Simulation summary

With r2SCAN ΔSCF on r2SCAN+rVV10 geometries, we obtain for a surface N atom (bonded to 2 H and Si, and to Al of the adsorbate; donating an H bond to N; level with the adsorbate-free surface's top heavy atom; one of 2 alike) beside the adsorbed product of the step N-AlEt2* + NH3 → N-AlEt(NH2)* + C2H6 (earlier: AlEt3 monomer binds at N-H and loses Et as C2H6) on β-Si3N4(0001) with 6.0 NH2 and 6.0 NH per nm² (coverage 0.67 per nm²) (remark: its lab check passed, but had no case like this; the product may have lower forms) a core-level N 1s binding energy (from the vacuum level of the adsorbate-free surface, calibrated to one measured line) of 402.81 eV, a core-level N 1s binding-energy shift (relative to the substrate's own line) of 2.39 eV, an initial-state part of the N 1s shift (relative to the substrate's own line) of 1.57 eV and a final-state (screening) part of the N 1s shift (relative to the substrate's own line) of 0.82 eV.